First-principles data

Calculations on ZnLiBN2 in I-4m2, tetragonal with DFT-r2SCAN yield a net moment of 0.00 μB/atom.
With DFT-r2SCAN, we obtain for Nb6Zr3Mg in P4/mmm, tetragonal a net moment of 0.00 μB/atom.
Calculations on Bi4Mg3Pr in P-3m1, trigonal with DFT-r2SCAN (remark: 4f levels left out) yield a computed band gap of 0.00 eV.
With r2SCAN+rVV10, we obtain for RbFeOBr2 in Pbcm a density of 4.12 g/cm³, an energy above competing phases of 29 meV/atom and a cohesive energy of 3.87 eV/atom.
With DFT-HSE06, we obtain for LaAsTe in Pnma a computed band gap of 0.44 eV.
With DFT-r2SCAN, we obtain for Ir5Y2B4 in Fmmm, orthorhombic an energy of formation of -0.83 eV/atom.
With r2SCAN+U, we obtain for ordered Ba0.5Ca0.5MnO3 in P-62c, hexagonal a computed least direct gap of 2.41 eV.
Calculations on AlCuLi4Se4 in Pmmn, orthorhombic with DFT-HSE06 yield a computed band gap of 3.07 eV.
With DFT-r2SCAN, we obtain for SnIrDy in P-62m, hexagonal a density of 12.53 g/cm³, an energy above competing phases of -100 meV/atom and a states at Fermi level of 0.63 per eV per atom.
With DFT-r2SCAN, we obtain for Ir2GdSi2 in P4/nmm, tetragonal a volume of 16.7 Å³/atom.
Calculations on CuNa2P in P63/mmc, hexagonal with DFT-HSE06 yield a computed band gap of 0.51 eV.
Calculations on Au4K5Se8Cl in P4/m, tetragonal with DFT-r2SCAN yield a density of 5.40 g/cm³, an energy above competing phases of 45 meV/atom and a cohesive energy of 3.02 eV/atom.